Simulation summary

crystal & space group & functional & shortest Ir nearest-neighbour distance [Å] & distance from Ir to its farthest first-shell neighbor [Å] \\
\hline
monoclinic IrCuAl & No. 12 & DFT-r2SCAN & 2.506 & 3.015 \\
monoclinic IrPt₃Si₄ & No. 6 & DFT-PBEsol & 2.398 & 2.921 \\
Ir2Al9 & P21/c & DFT-PBE & 2.470 & 2.608 \\
monoclinic Ir₂PtNiSi₄ & No. 6 & DFT-r2SCAN & 2.350 & 2.955 \\
monoclinic IrCo₄Ni₂ & No. 8 & DFT (LDA) & 2.480 & 2.535 \\